Computed values

We ran HSE06 at r2SCAN's lattice on the carbon–vacancy complex (C_P–V_P) in indium phosphide (charge 0, C1 symmetry) and found that its ⟨d(C–In)⟩ (defect C, 3 neighbors, 64-site cell, 1 k-point) is 2.211 angstrom.